Calculated properties

According to DFT-LDA, HfSTe (space group P3m1) has a density of states within about 0.2 eV of the Fermi level of 0.243 states/eV per atom and a mean Fermi velocity of 3.990 10⁵ m/s.

At the DFT-LDA level, the (001) surface of MgSiO3 (space group C2/m) (16.5 Å film) shows an electron affinity of 3.58 eV.

According to HSE, Cs2ReCl6 (space group Fm-3m) has a calculated widest gap near the Fermi level of 2.908 eV, a calculated gap between filled and empty levels of 2.908 eV and a largest spin moment on one atom of 2.596 μB.

According to r²SCAN, a F dopant on an O site (F_O) (site 2 of 2) in layered Li2MnO3 (1 out of 18) has a lattice constant a of 4.974 Å, a lattice constant b of 8.489 Å, a lattice constant c of 5.039 Å, a mean distance from the doped site to its 6 nearest neighbours of 2.113 Å and a change in volume per atom of 1.606 %.

At the r2SCAN+rVV10 level, a 2D sheet of Au2SO4 (space group Fddd) (2 layers thick) shows an electron affinity of 4.17 eV.

At the GGA-PBEsol level, TiSiC2 (11-20) (space group P6_3mc) (slab thickness = 4.8 Å) shows a mean distance to the nearest neighbour of 1.873 Å, a distance between the film's outermost nuclei of 3.389 Å and a shortest distance between two atoms of 1.798 Å.

At the GGA-PBEsol level, YGaO3 (001) (space group C2/m) (slab thickness = 12.0 Å) shows an electron affinity of 4.73 eV.

At the GGA-PBEsol level, Pb substituting for Al in Mo3AlC2 (space group P63/mmc) (25% Pb) shows a density of states within about 0.4 eV of the Fermi level of 0.677 states/eV per atom.

At the SCAN level, an As dopant on a Ge site (As_Ge) in ordered Ge0.125Si0.875 (space group Amm2) (1 out of 4) (remark: doubtful: it includes the strain energy of another functional's geometry) shows a substitution energy of 0.36 eV.

Experimentally, ZnO (P63mc) has a longitudinal speed of sound of 6.4 km/s (300 K). Experimentally, ZnO (wurtzite, P63mc) has a transverse speed of sound of 2945 m/s and a Debye temperature of 416 K (extrapolated to 0 K). According to SevenNet-0 (machine-learned potential), ZnO (space group F-43m) has a longitudinal speed of sound in a polycrystal of 5.707 km/s, a transverse speed of sound in a polycrystal of 2.566 km/s and an elastic Debye temperature of 372.1 K.

At the PBE+U level, Re2CrMoO12 (space group I4/mmm) shows a density of states within about 0.4 eV of the Fermi level of 0.242 states/eV per atom.

According to GGA-PBEsol, L12 Fe3Pd (111) (space group Pm-3m) (slab thickness = 6.4 Å) has a work function of 4.88 eV.

According to r²SCAN, the (100) surface of PdZnAl4 (space group I422) (12.4 Å film) (remark: doubtful: it includes the strain energy of another functional's geometry) has a surface energy of 1.13 J/m².

At the DFT-LDA level, a sheet of InGaSe2 (space group R3m) (2 layers) (remark: doubtful) shows an electron affinity of 5.05 eV.

According to RPBE, Ti2VPt (space group Fm-3m) has a density of states within about 0.4 eV of the Fermi level of 0.891 states/eV per atom, a spin polarisation near the Fermi level of -42.19 % and a largest spin moment on one atom of 0.956 μB.

At the Stillinger-Weber (force field) level, HgZnS2 (space group R3m) shows a volume of 22.3 Å³ per atom.